DFT results

At the transition-state theory on rev-vdW-DF2//r2SCAN+rVV10 (no better than guessing on published processes) level, the initial uptake of tricarbonyl(trimethylenemethane)ruthenium with no inhibitor on bare Ru(0001) versus GaN(0001), with OH on three in four of the top Ga atoms and H2O on the rest (precursor at 10 Pa) (remark: this method missed its lab check on sticking probabilities; first steps on ideal surfaces, not a film's selectivity; the limits are for a further step that takes 1 s or no time; the slab has a lower form; this approach missed its lab check on selectivity; uptake on Ru(0001) may be too high) shows a lower limit of log_10[R_uptake(Ru(0001))/R_uptake(GaN)] at 150 °C of 16.5, a lower limit of log_10[R_uptake(Ru(0001))/R_uptake(GaN)] at 250 °C of 14.3, a lower limit of log_10[R_uptake(Ru(0001))/R_uptake(GaN)] at 350 °C of 12.8, an upper end of the range of log10(rate on Ru(0001) / rate on GaN) for uptake at 150 °C of 20.5, an upper end of the range of log10(rate on Ru(0001) / rate on GaN) for uptake at 250 °C of 17.3 and an upper end of the range of log10(rate on Ru(0001) / rate on GaN) for uptake at 350 °C of 15.1. At the transition-state theory on optB88-vdW//r2SCAN+rVV10 level, the reaction Mo(CO)6 → Mo(CO)5* + CO* at a full inhibitor layer of 1,2,4-triazole (bound by triazole → C2H2N3* + ½ H2; 5.6 per nm²), less one molecule per cell, on clean (100)-oriented TiN surface (1.78 nm² supercell, gas pressure 10 Pa) (remark: not checked against measurements; from a constrained structure, not a true saddle; its electronic state is in doubt; the final products' energy is unknown; with estimated vibrations) shows a base-10 logarithm of the per-site net rate in s⁻¹ at 150 °C, assuming no competing reactions of -42.5, a base-10 logarithm of the per-site net rate in s⁻¹ at 250 °C, assuming no competing reactions of -34.8 and a base-10 logarithm of the per-site net rate in s⁻¹ at 350 °C, assuming no competing reactions of -29.5. At the r2SCAN+rVV10 level, the reaction Hf(NMe2)4 → Hf(NMe2)3* + NMe2* (Hf(NMe2)4 = tetrakis(dimethylamido)hafnium) at a full inhibitor layer of aniline (bound by aniline → C6H6N* + ½ H2; 3.4 per nm²) on W-terminated WC(0001), bare (A = 0.88 nm² per cell) (remark: not checked against measurements; crowded by its periodic images; from a constrained structure, not a true saddle; the layer has a lower form) shows a ΔE‡ (from the adsorbed state) of 6.72 eV. According to HSE06-D3(BJ)//r2SCAN+rVV10, the reaction [C4H9S]* + MoO2Cl2 → Cl* + [C4H9S]MoO2Cl at a full inhibitor layer of butanethiol (bound by BuSH + OH* → C4H9S* + H2O; 5.5 per nm²), less one molecule per cell, on hydroxylated (0001) surface of wurtzite ZnO with 5.6 bridging OH groups per nm² (A = 1.44 nm² per cell) (remark: not checked against measurements; in the adsorbed product the ligand only bridges to the surface; other bonds change too; the polar slab has an unscreened field) has an energy change of reaction from isolated reactants to adsorbed products of -0.80 eV. At the transition-state theory on optB88-vdW//r2SCAN+rVV10 level, the reaction [C7H7N]H* + Ru(EtCp)2 → [C7H7N]Ru(EtCp)* + EtCpH (Ru(EtCp)2 = bis(ethylcyclopentadienyl)ruthenium) at a full inhibitor layer of p-toluidine (bound by toluidine → C7H8N* + ½ H2; 4.0 per nm²), less one molecule per cell, on clean Cu(111) (1.48 nm² supercell, gas pressure 10 Pa) (remark: not checked against measurements; a lower path may exist; a spectator ligand has slipped on or left its metal; with estimated vibrations) shows a base-10 logarithm of the per-site net rate in s⁻¹ at 150 °C, assuming no competing reactions of -14.7, a base-10 logarithm of the per-site net rate in s⁻¹ at 250 °C, assuming no competing reactions of -12.0 and a base-10 logarithm of the per-site net rate in s⁻¹ at 350 °C, assuming no competing reactions of -10.1. According to transition-state theory on ωB97M-V//r2SCAN+rVV10, the reaction Cl* + PH2(tBu) → PH(tBu)* + HCl (PH2(tBu) = (tert-butyl)phosphine) on Cl-terminated Si0.5Ge0.5(100)-(2×1) (one Cl per dimer atom) (1.22 nm² supercell, gas pressure 10 Pa) (remark: r2SCAN+rVV10 missed its lab check on sticking probabilities; a lower, reacted state exists; one random arrangement of the alloy) has an Arrhenius activation energy of the surface reaction starting from the adsorbed state at 250 °C of 0.59 eV, a log10 k_fwd (k_fwd in s⁻¹, adsorbed reactant) at 250 °C of 7.7, a log10(k_rev/s⁻¹) at 250 °C of 12.9 and a log10 of the reaction probability at 250 °C of -8.0. According to transition-state theory on r2SCAN+rVV10, trimethoxy(propyl)silane adsorbed on beta-Si3N4 (0001) with 6.0 OH and 6.0 NH groups per nm² (A = 1.50 nm² per cell) (remark: not checked against measurements; the slab has a lower form) has an Arrhenius desorption activation energy of the intact molecule at 250 °C of 0.95 eV, a log10 A (s⁻¹), molecular desorption, 250 °C of 19.4, a log10 of the first-order rate constant for molecular desorption in s⁻¹ at 150 °C of 8.0, a log10 of the first-order rate constant for molecular desorption in s⁻¹ at 250 °C of 10.2, a log10 of the first-order rate constant for molecular desorption in s⁻¹ at 350 °C of 11.7 and a log10 of the first-order rate constant for molecular desorption in s⁻¹ at 450 °C of 12.7. At the transition-state theory on rev-vdW-DF2//r2SCAN+rVV10 level, tetrakis(dimethylamido)hafnium adsorbed on a full inhibitor layer of phenol (bound by phenol → C6H5O* + ½ H2; 2.5 per nm²), less one molecule per cell, on bare Ru(0001) (1.57 nm² cell, gas at 10 Pa) (remark: not checked against measurements; with estimated vibrations) shows a log10 θ_mol,eq (fractional, non-reactive) at 250 °C of -7.4. According to transition-state theory on rev-vdW-DF2//r2SCAN+rVV10, tricarbonyl(trimethylenemethane)ruthenium adsorbed on a full inhibitor layer of (tert-butyl)(dimethylamino)dimethylsilane (bound by SiMe2(tBu)(NMe2) + H* → SiC6H15* + C2H7N; 0.7 per nm²) on methylated amorphous SiO2 (a model of SiOCH), with 2.8 Si-CH3 and 1.4 OH per nm² (1.45 nm² cell, gas at 10 Pa) (remark: not checked against measurements; one patch of a glass that a learned potential made; the slab may have a lower form; with estimated vibrations) has a log10 θ_mol,eq (fractional, non-reactive) at 250 °C of -9.5. According to transition-state theory on rev-vdW-DF2//r2SCAN+rVV10, the reaction Ru(acac)2(CO)2 → Ru(acac)2(CO)* + CO (Ru(acac)2(CO)2 = bis(acetylacetonato)dicarbonylruthenium) on a-TiO2 with an OH site density of 4.1 sites/nm² (1.46 nm² supercell, gas pressure 10 Pa) (remark: this method missed its lab check on sticking probabilities; a lower, reacted state exists; one patch of a glass that a learned potential made; with estimated vibrations) has an Arrhenius activation energy of the surface reaction starting from the adsorbed state at 250 °C of 1.69 eV, a log10 k_fwd (k_fwd in s⁻¹, adsorbed reactant) at 250 °C of -3.0, a log10(k_rev/s⁻¹) at 250 °C of 5.5 and a log10 of the reaction probability at 250 °C of -14.3. According to transition-state theory on optB88-vdW//r2SCAN+rVV10, the reaction Ru(C5H5)(C5H4)* + H2 → RuH(C5H4)* + CpH on wurtzite CoO(0001) with 5.7 bridging OH per nm² (a model of cobalt's native oxide), carrying the product of RuCp2 → C10H9Ru* + H* (by C-H scission, and then H2O leaves to the gas, taking the surface's OH with it) (1.40 nm² supercell, gas pressure 10 Pa) (remark: not checked against measurements; the precursor's own reaction is doubtful; this method nearly closes the oxide's gap) has an Arrhenius activation energy of the surface reaction starting from the adsorbed state at 250 °C of 1.88 eV, a log10 k_fwd (k_fwd in s⁻¹, adsorbed reactant) at 250 °C of -6.8, a log10(k_rev/s⁻¹) at 250 °C of 12.9, an E_a,des of the gaseous product at 250 °C (Arrhenius) of 0.69 eV, a log10(k_des/s⁻¹) of the gaseous product at 250 °C of 11.1 and a log10 of the reaction probability at 250 °C of -21.6. According to r2SCAN+rVV10, HfCl4 adsorbed on a full inhibitor layer of CF3COOH (bound by CF3COOH + OH* → C2O2F3* + H2O; 4.2 per nm²) on a-HfO2 with an OH site density of 6.7 sites/nm² (A = 1.19 nm² per cell) (remark: not checked against measurements; one patch of a glass that a learned potential made) has a molecular adsorption energy (negative if bound) of -0.53 eV. According to transition-state theory on r2SCAN+rVV10, the reaction Ru(acac)2* + H2 → RuH(acac)* + Hacac on AlN(0001), with NH2 on three in four of the top Al atoms and NH3 on the rest, carrying the product of N-H* + Ru(acac)3 → N-Ru(acac)2* + Hacac (1.00 nm² supercell, gas pressure 10 Pa) (remark: not checked against measurements; a lower path may exist; the polar slab has an unscreened field; the precursor's own reaction is doubtful) has an Arrhenius activation energy of the surface reaction starting from the adsorbed state at 250 °C of 0.94 eV, a lg(A/s⁻¹) for the forward reaction of the adsorbed reactant, T = 250 °C of 10.3, a log10 k_fwd (k_fwd in s⁻¹, adsorbed reactant) at 250 °C of 1.3 and a log10 of the reaction probability at 250 °C of -12.1. According to rev-vdW-DF2//r2SCAN+rVV10, the reaction Mo(cht)(CO)3 → Mo(cht)(CO)2* + CO (Mo(cht)(CO)3 = tricarbonyl(cycloheptatriene)molybdenum) on hydroxylated monoclinic ZrO2(-111) facet bearing 4.5 bridging OH groups per square nanometer (A = 1.33 nm² per cell) (remark: r2SCAN+rVV10 missed its lab check on barriers; the saddle may be that of another motion) has an apparent activation energy relative to the separated reactants of 1.09 eV. At the transition-state theory on optB88-vdW//r2SCAN+rVV10 level, the reaction C4H12NSi* + H2 → C4H13NSi + H* at a full inhibitor layer of bis(dimethylamino)dimethylsilane (bound by SiMe2(NMe2)2 + H* → SiC4H12N* + C2H7N; 1.9 per nm²) on disordered RuO2 layer on Ru(0001), with 3.8 OH per nm² (a model of ruthenium's native oxide) (1.57 nm² supercell, gas pressure 10 Pa) (remark: r2SCAN+rVV10 missed its lab check on layers' densities and losses; its electronic state is in doubt; one patch of a glass that a learned potential made; the reference surface relaxed to a lower form; with estimated vibrations) shows a log10 k_fwd (k_fwd in s⁻¹, adsorbed reactant) at 250 °C of -7.9. According to transition-state theory on HSE06-D3(BJ)//r2SCAN+rVV10, H2 adsorbed on Cu2O(100) with 5.6 bridging OH per nm² (a model of copper's native oxide), carrying the product of Ru(C6H6)(chd) → C12H13Ru* + H* (by C-H scission, and then H2O leaves to the gas, taking the surface's OH with it) (A = 1.43 nm² per cell) (remark: not checked against measurements; the precursor's own reaction is doubtful) has a log10 of the first-order rate constant for molecular desorption in s⁻¹ at 150 °C of 12.8, a log10 of the first-order rate constant for molecular desorption in s⁻¹ at 250 °C of 12.9, a log10 of the first-order rate constant for molecular desorption in s⁻¹ at 350 °C of 12.9 and a log10 of the first-order rate constant for molecular desorption in s⁻¹ at 450 °C of 12.9. According to transition-state theory on HSE06-D3(BJ)//r2SCAN+rVV10, the reaction Ru(C5H5)* + H2 → RuH(C5H5)* + H* (with that H on an atom that held the fragment) on amorphous WO3 with 4.1 OH per nm² (a model of tungsten's native oxide), carrying the product of O-H* + RuCp2 → O-Ru(C5H5)* + CpH (1.46 nm² supercell, gas pressure 10 Pa) (remark: not checked against measurements; one patch of a glass that a learned potential made; the path was followed in a higher electronic state; the precursor's own reaction is doubtful; the product can fall back, so it assumes a further step that takes 1 s) has a base-10 logarithm of the per-site net rate in s⁻¹ at 150 °C, assuming no competing reactions of -21.5, a base-10 logarithm of the per-site net rate in s⁻¹ at 250 °C, assuming no competing reactions of -19.4, a base-10 logarithm of the per-site net rate in s⁻¹ at 350 °C, assuming no competing reactions of -18.0 and a base-10 logarithm of the per-site net rate in s⁻¹ at 450 °C, assuming no competing reactions of -16.9. At the transition-state theory on optB88-vdW//r2SCAN+rVV10 (no better than guessing on published processes) level, the initial uptake of tetrakis(dimethylamido)hafnium with no inhibitor on bare cubic TaN(100), distorted versus amorphous HfO2 with 6.7 OH per nm² (precursor pressure at the surface 10 Pa) (remark: r2SCAN+rVV10 missed its lab check on sticking probabilities; first steps on ideal surfaces, not a film's selectivity; one patch of a glass that a learned potential made; this approach missed its lab check on selectivity; uptake on TaN(100) may be too high) shows an orders of magnitude in uptake-rate ratio, TaN(100) over HfO2, at 150 °C of 0.0, an orders of magnitude in uptake-rate ratio, TaN(100) over HfO2, at 250 °C of 0.0 and an orders of magnitude in uptake-rate ratio, TaN(100) over HfO2, at 350 °C of 0.0. At the r2SCAN+rVV10 level, the reaction [C5H14NSi]* + MoO2Cl2 → Cl* + [C5H14NSi]MoO2Cl* at a full inhibitor layer of (dimethylamino)trimethylsilane (bound by SiMe3(NMe2) → SiC5H14N* + ½ H2; 1.9 per nm²) on bare Ir(111) (1.59 nm² cell) (remark: not checked against measurements) shows an energy change of reaction from isolated reactants to adsorbed products of -0.18 eV. According to transition-state theory on r2SCAN+rVV10, the reaction Ru(EtCp)(NC4H4) → C11H12NRu* + H* (by C-H scission; Ru(EtCp)(NC4H4) = (ethylcyclopentadienyl)(pyrrolyl)ruthenium) on clean Pt(111) (1.07 nm² supercell, gas pressure 10 Pa) (remark: this method missed its lab check on sticking probabilities; a lower, reacted state exists; its electronic state is in doubt) has a base-10 logarithm of the per-site net rate in s⁻¹ at 150 °C, assuming no competing reactions of 4.2, a base-10 logarithm of the per-site net rate in s⁻¹ at 250 °C, assuming no competing reactions of 4.2, a base-10 logarithm of the per-site net rate in s⁻¹ at 350 °C, assuming no competing reactions of 4.1 and a base-10 logarithm of the per-site net rate in s⁻¹ at 450 °C, assuming no competing reactions of 4.1. At the transition-state theory on optB88-vdW//r2SCAN+rVV10 level, the reaction O-H* + Ru(tmm)(CO)3 → O-Ru(CO)3(tmm·H)* (Ru(tmm)(CO)3 = tricarbonyl(trimethylenemethane)ruthenium) at a full inhibitor layer of (dimethylamino)trimethylsilane (bound by SiMe3(NMe2) + H* → SiC3H9* + C2H7N; 2.3 per nm²) on hydroxylated rutile SnO2(110), with 4.7 terminal OH and 4.7 bridging OH per nm² (1.29 nm² cell, gas at 10 Pa) (remark: not checked against measurements; from a constrained structure, not a true saddle; other bonds change too; sensitive to the slab's thickness; with estimated vibrations) shows an Arrhenius activation energy of the surface reaction starting from the adsorbed state at 250 °C of 3.45 eV, a log10 k_fwd (k_fwd in s⁻¹, adsorbed reactant) at 250 °C of -20.4 and a log10 of the reaction probability at 250 °C of -34.1. According to transition-state theory on r2SCAN+rVV10, the reaction Ru(EtCp)(dmpd) → Ru(dmpd)* + EtCp* (Ru(EtCp)(dmpd) = (2,4-dimethylpentadienyl)(ethylcyclopentadienyl)ruthenium) on clean Mo(110) (1.12 nm² supercell, gas pressure 10 Pa) (remark: this method missed its lab check on sticking probabilities; a higher saddle may lie on the way; crowded by its periodic images; the adsorbed molecule has a nearly broken bond; with estimated vibrations) has a lg(A/s⁻¹) for the forward reaction of the adsorbed reactant, T = 250 °C of 12.8 and a log10 k_fwd (k_fwd in s⁻¹, adsorbed reactant) at 250 °C of -6.1. According to transition-state theory on r2SCAN+rVV10, the reaction MoO2Cl2 → MoOCl2* + O* on Si(100)-(2×1), with one NH2 and one H on each dimer, and every NH2 on the same side of the row (1.18 nm² cell, gas at 10 Pa) (remark: this method missed its lab check on sticking probabilities; an approximate top, which may be no true saddle; its electronic state is in doubt; with estimated vibrations) has a base-10 logarithm of the per-site net rate in s⁻¹ at 150 °C, assuming no competing reactions of 3.4, a base-10 logarithm of the per-site net rate in s⁻¹ at 250 °C, assuming no competing reactions of 2.4, a base-10 logarithm of the per-site net rate in s⁻¹ at 350 °C, assuming no competing reactions of 1.7 and a base-10 logarithm of the per-site net rate in s⁻¹ at 450 °C, assuming no competing reactions of 0.9. According to transition-state theory on r2SCAN+rVV10, the reaction [C6H5N]H* + Mo(NtBu)2(NMe2)2 → [C6H5N]Mo(NtBu)2(NMe2)* + HNMe2 (Mo(NtBu)2(NMe2)2 = bis(tert-butylimido)bis(dimethylamido)molybdenum) at a full inhibitor layer of aniline (bound by aniline → C6H6N* + ½ H2; 2.7 per nm²) on clean W(110) (1.48 nm² supercell, gas pressure 10 Pa) (remark: not checked against measurements; with estimated vibrations) has an E_a,des of the gaseous product at 250 °C (Arrhenius) of 0.58 eV, a log10 of the prefactor of desorption of the gaseous product in s⁻¹ at 250 °C of 16.8 and a log10(k_des/s⁻¹) of the gaseous product at 250 °C of 11.3.